Simulation summary

r2SCAN meta-GGA run on Ta3Be2Si (space group Fddd), (001) surface finished: electron work function = 4.82 eV
the study of doping limits (r²SCAN, against HSE06's band edges) run on Mg6CdZnO8 (space group Fm-3m, no. 225) finished: VBM-referenced Fermi energy at the hole-doping limit = -0.44 eV, upper limit of the Fermi level under n-type doping, measured down from the CBM = 1.20 eV
r2SCAN meta-GGA run on PaVO5 (space group Pbcm, no. 57) finished: volume per atom = 13.5 Å^3/atom
r²SCAN+rVV10 run on GdIn7Se19S (space group P21, no. 4) (remark: the magnetic order is undecided) finished: magnetic moment per atom = 0.25 μB per atom
r2SCAN meta-GGA run on LaNi2Zn3 (space group P6/mmm) finished: formation energy per atom = -0.37 eV/atom
r2SCAN meta-GGA run on Ru7Nb3O20 (space group Cmmm) finished: B0 = 256 GPa
r2SCAN meta-GGA run on VIr4Be3 (010) (space group Pmmn, no. 59) finished: specific surface energy = 2.71 J/m2
the study of a defect (r²SCAN+rVV10, against HSE06's band edges) run on CdBe4Te5 (space group Cmc21, no. 36), interstitial hydrogen (H_i) finished: E_f(defect) at EF = (EV + EC)/2 for the most favorable chemical potentials = 1.42 eV